First-principles data

formula & case & theory & result \\
\hline
transition state of the gas-phase oxidative addition Rh(hfac)(CO)2 + SiH2Cl2 → Rh(SiH2Cl)(hfac)Cl(CO)2 & singlet path; hfac: hexafluoroacetylacetonate & ωB97X-D3(BJ) & Si-Cl distance (breaking bond) 2.25 Å; Si-Cl Mayer bond order (breaking bond) 0.72; Rh-Si distance (forming bond) 2.53 Å; Rh-Si Mayer bond order (forming bond) 0.52; Rh-Cl distance (forming bond) 2.41 Å; Rh-Cl Mayer bond order (forming bond) 0.57 \\
RhCl3 + SiH2I2 → RhCl2I + SiH2ClI TS (ligand exchange, gas phase) & on the triplet potential energy surface & ωB97X-D3(BJ) & Si-Cl distance (forming bond) 2.31 Å; Si-Cl Mayer bond order (forming bond) 0.69 \\
SiF4 + SiCl4 → SiClF3 + SiCl3F (gas-phase ligand exchange) & - & ωB97X-D3(BJ) & Si-Cl distance (new bond in the first product) 2.00 Å; Si-Cl Mayer bond order (new bond in the first product) 1.28; Hirshfeld charge on the Si in the first product 0.59 e; Si-F distance (new bond in the second product) 1.58 Å; Si-F Mayer bond order (new bond in the second product) 1.18; Hirshfeld charge on the Si in the second product 0.42 e \\
second transition state in the aqueous cleavage of the Si-Cl bond of Si(SiH3)3-Cl (a cluster model of silicon after a halogen's etch) by OH⁻ & 4 further explicit waters, etchant at 1 mol/L, associative path; at this point: Si-Cl breaks and 2 H transfers & B3LYP-D4/C-PCM & Si-Cl distance (bond to the leaving group) 2.746 Å; magnitude of the imaginary frequency 246 cm-1 \\
gas-phase formation of CH3Si(CH3)2PH2 and HCl from SiCl(CH3)3 and PH3 by protonolysis & - & ωB97X-D3(BJ) & Si-Cl distance (reacting bond in the first reactant) 2.08 Å; Si-Cl Mayer bond order (reacting bond in the first reactant) 1.09; Hirshfeld charge on the Si in the first reactant 0.39 e; H-P distance (reacting bond in the second reactant) 1.42 Å; H-P Mayer bond order (reacting bond in the second reactant) 0.98 \\